hybrid DFT (HSE06) gives ordered Hg0.5Zn0.5Se (space group Pmc2_1) a formation enthalpy of -0.57 eV atom⁻¹.
hybrid DFT (HSE06) predicts that Bi2ZnBa (space group I4/mmm) (remark: doubtful: it includes the strain energy of another functional's geometry) has a formation enthalpy of -0.61 eV atom⁻¹.
PET-OMat-S (machine-learned potential) predicts that RuCu2Al3 (space group P-3m1) has a formation enthalpy of -0.39 eV atom⁻¹.
DFT-PBEsol gives NaCrSe2 (space group R-3m) a formation enthalpy of -0.77 eV atom⁻¹.
MACE-MPA-0 (machine-learned potential) gives BiIn3Au2Ni10 (space group Pmmm) a formation enthalpy of 0.02 eV atom⁻¹.
DFT-PBEsol gives CaCsP (space group P4/nmm) a formation enthalpy of -0.83 eV atom⁻¹.
DFT-PBEsol predicts that Na3TaS4 (space group I-42m) has a formation enthalpy of -1.08 eV atom⁻¹.
DFT-PBEsol gives BeHg3STe3 (space group R3m) a formation enthalpy of -0.13 eV atom⁻¹.
PET-OMat-S (machine-learned potential) predicts that ordered SrSe0.8Te0.2 (space group I4/m) has a formation enthalpy of -1.99 eV atom⁻¹.
DFT (r2SCAN) predicts that C10H10AuN2Te8 (space group P-1) (remark: doubtful: it includes the strain energy of another functional's geometry) has a formation enthalpy of 0.19 eV atom⁻¹.
SevenNet-0+D3(BJ) (machine-learned potential) predicts that In2CuNaSe4 (space group Ama2) has a formation enthalpy of -0.52 eV atom⁻¹.
RPA@r²SCAN gives silicon monoselenide (SiSe) (space group F-43m) a formation enthalpy of 0.56 eV atom⁻¹.
RPA@r²SCAN gives calcium hydride (CaH2) (space group Fm-3m) a formation enthalpy of -0.62 eV atom⁻¹. Experiment gives CaH2 (Pnma) a formation enthalpy of -181.5 kJ/mol (single crystal, 298 K).
DFT (r2SCAN) gives SnCd2GeAs4 (space group I-42m) a formation enthalpy of -0.13 eV atom⁻¹.
DFT (r2SCAN) predicts that Ti5VTa4 (space group P4/mmm) has a formation enthalpy of 0.14 eV atom⁻¹.
hybrid DFT (HSE06) gives Hf2OCl5 (space group I4/mmm) (remark: doubtful: it includes the strain energy of another functional's geometry) a formation enthalpy of -2.03 eV atom⁻¹.
MACE-MPA-0 (machine-learned potential) gives Zn2HgPbSe4 (space group P3m1) a formation enthalpy of -0.47 eV atom⁻¹.
MS1 gives MoTi2Zr (space group P4/mmm) a formation enthalpy of -0.02 eV atom⁻¹.
hybrid DFT (HSE06) predicts that PdNiPt2Zr4 (space group P1) (P1 configuration, 67% heteroatomic pairs) (remark: doubtful: it includes the strain energy of another functional's geometry) has a formation enthalpy of -0.94 eV atom⁻¹.
r²SCAN+rVV10 predicts that Mn2KH7 (space group Cmmm) (remark: doubtful: it includes the strain energy of another functional's geometry) has a formation enthalpy of -0.09 eV atom⁻¹.
DFT (LDA) gives Al6NiCu3Co2 (space group Pm) (remark: doubtful: it includes the strain energy of another functional's geometry) a formation enthalpy of -0.48 eV atom⁻¹.
DFT (LDA) gives Ag3Ca2BaO6 (space group C2/m) a formation enthalpy of -1.90 eV atom⁻¹.
DFT (r2SCAN) gives MnBO3 (space group R-3c) a formation enthalpy of -2.34 eV atom⁻¹.
MACE-MPA-0+D3(BJ) (machine-learned potential) predicts that AsSeI (space group C2/m) has a formation enthalpy of -0.37 eV atom⁻¹.
DFT (r2SCAN) gives NiGe (space group I4/mmm) a formation enthalpy of -0.15 eV atom⁻¹.
DFT (r2SCAN) predicts that SnPbLi2S2Se2 (space group P-42m) (P2 configuration, 67% heteroatomic pairs) has a formation enthalpy of -0.91 eV atom⁻¹.
LAK predicts that NbVO4 (space group I-4m2) (remark: doubtful: it includes the strain energy of another functional's geometry) has a formation enthalpy of -2.78 eV atom⁻¹.
DFT (r2SCAN) gives GaCoFe (space group P3m1) (remark: doubtful: it includes the strain energy of another functional's geometry) a formation enthalpy of -0.11 eV atom⁻¹.
DFT (r2SCAN) predicts that Al2BaGeO6 (space group R-3) has a formation enthalpy of -2.91 eV atom⁻¹.
RPA@r²SCAN gives magnesium orthosilicate (Mg2SiO4) (space group I4/mmm) (remark: doubtful: it includes the strain energy of another functional's geometry) a formation enthalpy of -2.77 eV atom⁻¹. In the lab, Mg2SiO4 (forsterite, Pnma) shows a formation enthalpy of -520.4 kcal/mol (298 K).
DFT-PBEsol gives LaLi2KI6 (space group R3) a formation enthalpy of -1.54 eV atom⁻¹.
r²SCAN+D3(BJ) predicts that Hf4SeS3Te4 (space group Cm) has a formation enthalpy of -1.38 eV atom⁻¹.